compound	symmetry	functional	result
Sr₂P₂S₆·10H₂O	P1̄, no. 2	r2SCAN+rVV10	3p orbital population per S atom (occupied states) 4.7; occupied S 3p band center relative to the valence band maximum -1.53 eV
AgBi2ScS5	Cmc21	r²SCAN	3p orbital population per S atom (occupied states) 4.7; occupied S 3p band center relative to the valence band maximum -2.63 eV
Y₈BiSb₅	I4̄, no. 82	r2SCAN+rVV10	5s orbital population per Sb atom (occupied states) 1.5; centroid of the occupied Sb 5s PDOS (E_F = 0) -9.94 eV; 5p orbital population per Sb atom (occupied states) 3.8; centroid of the occupied Sb 5p PDOS (E_F = 0) -3.16 eV
Pd₄Ag₃Bi	I4/mmm, no. 139	r²SCAN	interband contribution to ε_2 at 0.5 eV 48; interband contribution to ε_2 at 0.75 eV 39; interband contribution to ε_2 at 1 eV 41; interband contribution to ε_2 at 1.25 eV 27; interband contribution to ε_2 at 1.5 eV 21; interband contribution to ε_2 at 2 eV 16
V₄Mo₃Sn	P4/mmm, no. 123	r²SCAN	⟨V_Bader⟩(V) 11.1 Å3; ⟨V_Bader⟩(Mo) 18.3 Å3; ⟨V_Bader⟩(Sn) 20.6 Å3
Ta5MoMn4	P4/mmm	r²SCAN	average interband dielectric loss factor ε″ over the 800–2500 nm band 23
Mg₂ZnSb₂	Ibam, no. 72	r²SCAN	modulus of rigidity 23.4 GPa; elastic modulus (E) 60.5 GPa; Poisson ratio (ν) 0.29; density 4.96 g/cm3; hydrostatic bulk modulus 48.4 GPa; A^U 0.98
Sc8Cu2Au	C2/m	r²SCAN	N(E_F) 0.64 per eV per atom